Simulation summary

Task: estimate the r²SCAN result for tetragonal Hf2ZnIn (space group P4/mmm).
Answer: ε_2^inter(3 eV) 15 and ε_2^inter(5 eV) 11

Q: What does r²SCAN give for tetragonal NiRh2Pt (space group I-4m2)?
A: The ε_2^inter(0.5 eV) is 166, the ε_2^inter(0.75 eV) is 101, the ε_2^inter(1 eV) is 75, the ε_2^inter(1.25 eV) is 73, the ε_2^inter(1.5 eV) is 54 and the ε_2^inter(2 eV) is 32.

Q: What does r²SCAN give for Ag7In2Ga2 (space group C2/m)?
A: The ε_2^inter(0.5 eV) is 98, the ε_2^inter(0.75 eV) is 76, the ε_2^inter(1 eV) is 61, the ε_2^inter(1.25 eV) is 45, the ε_2^inter(1.5 eV) is 28 and the ε_2^inter(2 eV) is 14.

Q: What does r²SCAN give for Sr2PdPt3In4 (space group P-4m2)?
A: The ε_2^inter(3 eV) is 7.0 and the ε_2^inter(5 eV) is 5.5.

Task: estimate the r²SCAN result for orthorhombic Ca3Pt2Ga3 (space group Cmcm).
Answer: ε_2^inter(3 eV) 8.6 and ε_2^inter(5 eV) 6.2

Q: What does r²SCAN give for tetragonal Ba2IrPd3Sn4 (space group P-4m2)?
A: The ε_2^inter(3 eV) is 5.8 and the ε_2^inter(5 eV) is 6.9.

Q: What does r²SCAN give for orthorhombic La2MgIr2Al (space group Ibam)?
A: The ε_2^inter(0.5 eV) is 57, the ε_2^inter(0.75 eV) is 48, the ε_2^inter(1 eV) is 37, the ε_2^inter(1.25 eV) is 33, the ε_2^inter(1.5 eV) is 26 and the ε_2^inter(2 eV) is 15.

Q: What does r²SCAN give for tetragonal Y4BSeS2 (space group I-4m2)?
A: The ε_2^inter(0.5 eV) is 16, the ε_2^inter(0.75 eV) is 8.6, the ε_2^inter(1 eV) is 11, the ε_2^inter(1.25 eV) is 16, the ε_2^inter(1.5 eV) is 11 and the ε_2^inter(2 eV) is 6.5.